Simulation summary

crystal; symmetry; system; method; remark; calculated direct gap E_g,dir [eV]; observed
tetragonal Y₂NBi (100) surface; P4/nmm, tetragonal; thickness t = 4.5 Å; HSE06; -; 1.232; -
orthorhombic AlB₂PAs₂ (100) surface; Imm2, orthorhombic; thickness t = 7.0 Å; HSE12s; -; 1.287; -
ordered Hf₀.₅Zr₀.₅SnS₄; -; (100)-cut slab, ~12 Å thick; r2SCAN; -; 0.778; -
trigonal PdTl₂F₆ (101̄0) surface; P3̄m1, trigonal; thickness t = 10.2 Å; HISS; -; 4.257; -
tetragonal SrBe₂PAs (100) surface; I4mm, tetragonal; thickness t = 5.6 Å; TASK; doubtful: the cells may differ in a second way, such as a distortion that only some of them made, so their differences needn't come from the stated change; 0.651; -
Be2Y2SiO7; P-421m; -; HSE06; -; 7.040; -
tetragonal BiOBr; P4/nmm, tetragonal; nanosheet, thickness of 3 layers; HSE06+D3; -; 3.651; bulk BiOBr (P4/nmm): smallest direct gap = 3.0 eV (293 K, optical absorption)
RbCu2I3; Pnma; -; HSE06; -; 3.412; -